Computed values

At the transition-state theory on r²SCAN+rVV10 level, aniline adsorbed on (101)-oriented α-cristobalite SiO2 with surface Si–H species at an areal density of 4.9 nm⁻² (1.63 nm² cell) (remark: not checked against measurements) shows a log10 of the rate constant of molecular desorption in s⁻¹ (150 °C) of 12.5.
According to transition-state theory on optB88-vdW//r²SCAN+rVV10, tetrakis(dimethylamido)hafnium adsorbed on a full inhibitor layer of bis(dimethylamino)dimethylsilane (bound by SiMe2(NMe2)2 + H* → SiC4H12N* + C2H7N; 2.0 per nm²) on OH- and NH-terminated β-Si3N4(0001) (6.0 OH/nm², 6.0 NH/nm²) (1.50 nm² cell) (remark: not checked against measurements; the slab has a lower form; with estimated vibrations) has a log10 of the rate constant of molecular desorption in s⁻¹ (150 °C) of 10.9 and a log10 of the rate constant of molecular desorption in s⁻¹ (250 °C) of 12.5.